compound & system & theory & remark & result \\
\hline
(101) face of alpha-cristobalite SiO2 carrying 4.9 hydroxyls per square nanometre as single silanols & N atom (in C6H16MoN3; bonded to 2 C and Mo) of the adsorbed product of the step O-Mo(NtBu)2(NMe2)* → O-Mo(NtBu)(NMe2)(NH)* + Me2C=CH2 (earlier: Mo(NtBu)2(NMe2)2 binds at O-H and loses NMe2 as HNMe2), surface coverage 0.61 nm⁻² & PBEsol ΔSCF on r²SCAN+rVV10 geometries & its lab check passed, but had no case like this; the product may have lower forms & N 1s core-level binding energy (CLBE, from the surface's pre-adsorption vacuum level, aligned to one measured peak) 404.29 eV \\
amorphous Si3N4 surface with 4.3 NH2 and 4.3 NH groups per nm² & surface N atom (bonded to 3 Si, and to Hf of the adsorbate; 1.5 Å below the adsorbate-free surface's top heavy atom) beside intact adsorbed Hf(OMe)4, surface coverage 0.86 nm⁻² & HSE06 ΔSCF on r²SCAN+rVV10 geometries & its lab check passed, but had no case like this; one small patch, and a learned potential made the glass; the surface is metastable, as it has a lower form & N 1s core-level binding energy (CLBE, from the surface's pre-adsorption vacuum level, aligned to one measured peak) 401.74 eV; N 1s relative binding energy (substrate line set to zero) 0.67 eV \\